First-principles data

[hybrid DFT (HSE06)] CaMgTe2 (space group Pna21): computed band-gap energy = 2.75 eV
[hybrid DFT (HSE06)] InI (space group Fm-3m): computed band-gap energy = 1.73 eV